DFT results

BaSr2AlO in Pmmm, neutral O vacancy, 30-atom cell, from the pure elements | r²SCAN | energy of formation: 6.5 eV
Cd6S5Se in C222, neutral Cd monovacancy (next to 4 S), 24-atom cell, from the pure elements | LDA (remark: doubtful) | energy of formation: 3.9 eV
InGa5Al2Sb8 in P1, neutral Al vacancy (site 1 of 2), 32-atom cell, from the pure elements | optB88-vdW (remark: doubtful: it includes the strain energy of another functional's geometry) | energy of formation: 1.4 eV
BeCdS4Zn2 in Cm, neutral Be monovacancy (site 2 of 2), 32-atom cell, from the pure elements | r2SCAN+D3(BJ)-ATM (remark: doubtful: it includes the strain energy of another functional's geometry) | energy of formation: 4.2 eV
AgInMg2S4 in Cm, neutral Ag self-interstitial, 32-atom cell, from the pure elements | SevenNet-l3i5 (machine-learned potential) | energy of formation: 1.2 eV
La2Ni4AlP3 in P-4m2, neutral Al-on-P antisite (4-fold site), 30-atom cell, from the pure elements | r²SCAN | energy of formation: 0.6 eV
CaAg2SnS4 in I-42m, neutral Ca interstitial, 32-atom cell, from the pure elements | r²SCAN | energy of formation: -2.2 eV
SbSi2Te3Y6 in P-1, neutral Te monovacancy (site 2 of 2), 36-atom cell, from the pure elements | r2SCAN+SOC (remark: doubtful: it includes the strain energy of another functional's geometry) | energy of formation: 4.3 eV
GaMg2Ti in P4/mmm, neutral Ti monovacancy, 32-atom cell, from the pure elements | PBEsol | energy of formation: 1.2 eV
Hf3PtSe8 in P-3m1, neutral Pt-on-Se antisite (site 4 of 4), 48-atom cell, from the pure elements | SG4 (remark: doubtful: it includes the strain energy of another functional's geometry) | energy of formation: 2.0 eV
LaNO2Sc2 in P-3m1, neutral La monovacancy, 54-atom cell, from the pure elements | MACE-MPA-0 (machine-learned potential) | energy of formation: 0.5 eV
C5Hf2Ta2W in R-3m, neutral C monovacancy (next to 3 Ta and 3 W), 40-atom cell, from the pure elements | PET-OMAD-S (machine-learned potential) | energy of formation: -0.3 eV
Au2Ca2PSb in P3m1, neutral P monovacancy, 24-atom cell, from the pure elements | PET-MAD-S 1.6 (machine-learned potential) | energy of formation: 2.2 eV
GaIr2Zn in Fm-3m, neutral Ir-on-Zn antisite, 32-atom cell, from the pure elements | HSE06 (remark: doubtful: it includes the strain energy of another functional's geometry) | energy of formation: 1.9 eV
Al3N2P in I-4m2, neutral Al monovacancy (next to 4 N), 54-atom cell, from the pure elements | PBEsol | energy of formation: 4.8 eV
Hf4InN3 in P63/mmc, neutral In-on-Hf antisite (6-fold site), 48-atom cell, from the pure elements | OFR2 (remark: doubtful: it includes the strain energy of another functional's geometry) | energy of formation: 5.3 eV